{"compound": "rhombohedral CdZnSe2 (cadmium zinc selenide)", "space_group": "R3m", "method": "r²SCAN+rVV10", "rms displacement along one axis at 0 K (Cd) [Å]": 0.047, "rms displacement along one axis at 0 K (Zn) [Å]": 0.050, "rms displacement along one axis at 0 K (Se) [Å]": 0.044}
{"compound": "tetragonal SrNiSn3 intermetallic", "space_group": "I4mm", "method": "DFT (r2SCAN)", "rms displacement along one axis at 0 K (Sr) [Å]": 0.047, "rms displacement along one axis at 0 K (Ni) [Å]": 0.045, "rms displacement along one axis at 0 K (Sn) [Å]": 0.040}
{"compound": "Y2MgZrO6", "space_group": "P21/c", "method": "DFT (r2SCAN)", "rms displacement along one axis at 0 K (Y) [Å]": 0.037, "rms displacement along one axis at 0 K (Mg) [Å]": 0.049, "rms displacement along one axis at 0 K (Zr) [Å]": 0.033, "rms displacement along one axis at 0 K (O) [Å]": 0.056}
{"compound": "rhombohedral MgSnSe2 (magnesium tin selenide)", "space_group": "R-3m", "method": "DFT (r2SCAN)", "rms displacement along one axis at 0 K (Mg) [Å]": 0.066, "rms displacement along one axis at 0 K (Sn) [Å]": 0.047, "rms displacement along one axis at 0 K (Se) [Å]": 0.048}
{"compound": "enargite-type Cu3PSe4", "method": "DFT (r2SCAN)", "rms displacement along one axis at 0 K (Cu) [Å]": 0.053, "rms displacement along one axis at 0 K (P) [Å]": 0.047, "rms displacement along one axis at 0 K (Se) [Å]": 0.042}
{"compound": "ZnGeP2", "space_group": "P-4m2", "method": "DFT (r2SCAN)", "rms displacement along one axis at 0 K (Zn) [Å]": 0.045, "rms displacement along one axis at 0 K (Ge) [Å]": 0.040, "rms displacement along one axis at 0 K (P) [Å]": 0.047}
{"compound": "monoclinic Ba6 S1 Se2 Te3", "space_group": "C2/m", "method": "r²SCAN+rVV10", "rms displacement along one axis at 0 K (Ba) [Å]": 0.041, "rms displacement along one axis at 0 K (Te) [Å]": 0.042, "rms displacement along one axis at 0 K (Se) [Å]": 0.047, "rms displacement along one axis at 0 K (S) [Å]": 0.060}
{"compound": "orthorhombic La2CuInS5 (lanthanum copper indium sulfide)", "space_group": "Pnma", "method": "DFT (r2SCAN)", "rms displacement along one axis at 0 K (La) [Å]": 0.036, "rms displacement along one axis at 0 K (Cu) [Å]": 0.055, "rms displacement along one axis at 0 K (In) [Å]": 0.041, "rms displacement along one axis at 0 K (S) [Å]": 0.052}
{"compound": "orthorhombic B1 Ca1 Lu1 O4", "space_group": "Pnma", "method": "DFT (r2SCAN)", "rms displacement along one axis at 0 K (Ca) [Å]": 0.046, "rms displacement along one axis at 0 K (Lu) [Å]": 0.030, "rms displacement along one axis at 0 K (B) [Å]": 0.052, "rms displacement along one axis at 0 K (O) [Å]": 0.057}
{"compound": "pyrochlore Cd2Sb2O7", "method": "DFT (r2SCAN)", "rms displacement along one axis at 0 K (Cd) [Å]": 0.039, "rms displacement along one axis at 0 K (Sb) [Å]": 0.027, "rms displacement along one axis at 0 K (O) [Å]": 0.055}
{"compound": "cubic CdZn3S4 (cadmium zinc sulfide)", "space_group": "P-43m", "method": "DFT (r2SCAN)", "rms displacement along one axis at 0 K (Cd) [Å]": 0.044, "rms displacement along one axis at 0 K (Zn) [Å]": 0.048, "rms displacement along one axis at 0 K (S) [Å]": 0.050}
{"compound": "monoclinic Sb1 Se3 Sn1", "space_group": "P2_1/m", "method": "r²SCAN+rVV10", "rms displacement along one axis at 0 K (Sn) [Å]": 0.044, "rms displacement along one axis at 0 K (Sb) [Å]": 0.043, "rms displacement along one axis at 0 K (Se) [Å]": 0.048}